First-principles data

According to r2SCAN, with faces that a learned potential relaxed and DFT didn't, orthorhombic YIrGe2 [Immm, orthorhombic] has a 5 nm particle formation energy from slabs optimized with a machine learning potential rather than DFT of -0.627 eV atom⁻¹.